Calculated properties

fluorite-type CoSi₂ (Fm3̄m) (under 3 GPa pressure) was studied in PBE, where its electronic density of states near the Fermi level (within about 0.2 eV) equals 0.333 states/eV per atom and its ⟨vF⟩ equals 7.631 10⁵ m/s.